First-principles data

In-Ga-Zn oxide (amorphous, 1:4:1 metal atomic ratio), O atom (bonded to 2 Ga and 1 Zn; 3.42 Å from the defect) at an O vacancy (charge 0; the missing O was bonded to 3 Ga; nearest metals Ga at 1.6 Å, Ga at 1.7 Å, Ga at 2.4 Å, Ga at 2.8 Å and Ga at 3.2 Å) / r²SCAN (remark: not checked against measurements; a learned potential made the glass; with the core hole its sign may differ) / initial-state chemical shift of the O 1s binding energy from its mean in the defect-free film -0.30 eV / change in the atom's initial-state O 1s binding energy on introducing the defect 0.07 eV
amorphous Ga₂O₃, O atom (bonded to 3 Ga; 3.04 Å from the defect) at interstitial H (charge -1; as a hydroxyl; nearest metals Ga at 2.6 Å, Ga at 2.6 Å, Ga at 2.8 Å, Ga at 2.9 Å and Ga at 3.1 Å) / r²SCAN (remark: not checked against measurements; a learned potential made the glass; metals trap two of the electrons, and in HSE06 such forms are almost never as stable as charge +1; includes a lasting rearrangement of the glass; without the cell's charged background, about 0.2 eV higher per unit of positive charge; with the core hole its sign may differ) / initial-state chemical shift of the O 1s binding energy from its mean in the defect-free film 0.08 eV / change in the atom's initial-state O 1s binding energy on introducing the defect -0.03 eV
a-InGaZnO₄ at a low density of 5.24 g/cm³, O atom (of a hydroxyl; neighbours Ga at 1.96 Å (which has 4 O), Zn at 2.04 Å (5 O), In at 2.52 Å (6 O); H at 0.984 Å; 0.98 Å from the defect) at interstitial H (charge +1; as a hydroxyl; nearest metals Ga at 2.4 Å, Zn at 2.5 Å, In at 2.9 Å, Zn at 2.9 Å and Zn at 3.0 Å) / r²SCAN (remark: not checked against measurements; a learned potential made the glass; includes a lasting rearrangement of the glass; without the cell's charged background, about 0.2 eV higher per unit of positive charge; with the core hole its sign may differ) / initial-state chemical shift of the O 1s binding energy from its mean in the defect-free film 1.07 eV / change in the atom's initial-state O 1s binding energy on introducing the defect 1.02 eV
amorphous In2O3, O atom (bonded to 4 In; 3.94 Å from the defect) at interstitial H (charge +1; as a hydroxyl; nearest metals In at 2.6 Å, In at 2.6 Å, In at 2.9 Å, In at 3.0 Å and In at 3.2 Å) / r²SCAN (remark: not checked against measurements; a learned potential made the glass; without the cell's charged background, about 0.2 eV higher per unit of positive charge; with the core hole its sign may differ) / initial-state chemical shift of the O 1s binding energy from its mean in the defect-free film 0.44 eV / change in the atom's initial-state O 1s binding energy on introducing the defect 0.17 eV
amorphous In-Ga-O with In:Ga = 3:1, O atom (bonded to 4 In; 3.52 Å from the defect) at an O vacancy holding two H (charge 0; as two H on metals; the missing O was bonded to 3 In; nearest metals In at 1.9 Å, In at 2.1 Å, In at 2.1 Å, In at 3.7 Å and In at 3.7 Å) / r²SCAN (remark: not checked against measurements; a learned potential made the glass; with the core hole its sign may differ) / initial-state chemical shift of the O 1s binding energy from its mean in the defect-free film 0.17 eV / change in the atom's initial-state O 1s binding energy on introducing the defect 0.03 eV
amorphous Ga-Zn-O with Ga:Zn = 1:1, O atom (bonded to 3 Ga; 3.41 Å from the defect) at interstitial H (charge +1; as a hydroxyl; nearest metals Zn at 2.3 Å, Zn at 2.4 Å, Zn at 2.5 Å, Zn at 2.8 Å and Zn at 3.2 Å) / r²SCAN (remark: not checked against measurements; a learned potential made the glass; without the cell's charged background, about 0.2 eV higher per unit of positive charge; with the core hole its sign may differ) / initial-state chemical shift of the O 1s binding energy from its mean in the defect-free film 0.30 eV / change in the atom's initial-state O 1s binding energy on introducing the defect 0.03 eV
amorphous In-Ga-Zn oxide (In:Ga:Zn = 2:1:2), O atom (bonded to 1 In and 3 Zn; 2.82 Å from the defect) at interstitial H (charge +1; as a hydroxyl; nearest metals In at 2.6 Å, In at 2.7 Å, Zn at 2.7 Å, Zn at 2.8 Å and Zn at 3.0 Å) / r²SCAN (remark: not checked against measurements; a learned potential made the glass; without the cell's charged background, about 0.2 eV higher per unit of positive charge; with the core hole its sign may differ) / initial-state chemical shift of the O 1s binding energy from its mean in the defect-free film -0.12 eV / change in the atom's initial-state O 1s binding energy on introducing the defect -0.03 eV
amorphous In-Ga-O with In:Ga = 1:1, O atom (bonded to 3 Ga; 2.66 Å from the defect) at an O vacancy (charge +2; the missing O was bonded to 2 In and 1 Ga; nearest metals In at 2.2 Å, In at 2.4 Å, Ga at 2.8 Å, Ga at 3.1 Å and Ga at 3.4 Å) / r²SCAN (remark: not checked against measurements; a learned potential made the glass; includes a lasting rearrangement of the glass; without the cell's charged background, about 0.2 eV higher per unit of positive charge; with the core hole its sign may differ) / initial-state chemical shift of the O 1s binding energy from its mean in the defect-free film 0.78 eV / change in the atom's initial-state O 1s binding energy on introducing the defect -0.07 eV
In-Ga-Zn oxide (amorphous, 2:1:1 metal atomic ratio), O atom (bonded to 4 In; 2.69 Å from the defect) at an O vacancy holding one H (charge -1; as H on metal; the missing O was bonded to 1 In, 1 Ga and 1 Zn; nearest metals Zn at 1.9 Å, In at 2.2 Å, Ga at 2.4 Å, Ga at 3.0 Å and Ga at 3.4 Å) / r²SCAN (remark: not checked against measurements; a learned potential made the glass; metals trap two of the electrons, and in HSE06 such forms are almost never as stable as charge +1; includes a lasting rearrangement of the glass; without the cell's charged background, about 0.2 eV higher per unit of positive charge; with the core hole its sign may differ) / initial-state chemical shift of the O 1s binding energy from its mean in the defect-free film -0.36 eV / change in the atom's initial-state O 1s binding energy on introducing the defect 0.04 eV
In-Ga-Zn oxide (amorphous, 4:2:3 metal atomic ratio), O atom (bonded to 2 In and 1 Zn; to 3 In and 1 Zn without the defect; 1.71 Å from the defect) at interstitial H (charge +1; as a hydroxyl; nearest metals Zn at 2.3 Å, In at 2.6 Å, In at 2.6 Å, Zn at 2.6 Å and In at 3.0 Å) / r²SCAN (remark: not checked against measurements; a learned potential made the glass; the structure isn't a minimum in HSE06; includes a lasting rearrangement of the glass; without the cell's charged background, about 0.2 eV higher per unit of positive charge; with the core hole its sign may differ) / initial-state chemical shift of the O 1s binding energy from its mean in the defect-free film -0.12 eV / change in the atom's initial-state O 1s binding energy on introducing the defect -0.14 eV
amorphous In-Zn-O with In:Zn = 1:3, O atom (bonded to 2 In and 2 Zn; 3.41 Å from the defect) at an O vacancy (charge 0; the missing O was bonded to 1 In and 3 Zn; nearest metals Zn at 1.7 Å, Zn at 1.9 Å, In at 2.2 Å, Zn at 2.4 Å and Zn at 3.1 Å) / r²SCAN (remark: not checked against measurements; a learned potential made the glass; it may ionize in a larger cell; with the core hole its sign may differ) / initial-state chemical shift of the O 1s binding energy from its mean in the defect-free film -0.17 eV / change in the atom's initial-state O 1s binding energy on introducing the defect -0.15 eV
amorphous In-Ga-O with In:Ga = 1:5, O atom (bonded to 1 In and 3 Ga; 2.71 Å from the defect) at an O vacancy (charge +2; the missing O was bonded to 3 Ga; nearest metals Ga at 2.0 Å, Ga at 2.1 Å, Ga at 2.5 Å, In at 3.0 Å and Ga at 3.3 Å) / r²SCAN (remark: not checked against measurements; a learned potential made the glass; without the cell's charged background, about 0.2 eV higher per unit of positive charge; with the core hole its sign may differ) / initial-state chemical shift of the O 1s binding energy from its mean in the defect-free film 0.25 eV / change in the atom's initial-state O 1s binding energy on introducing the defect 0.07 eV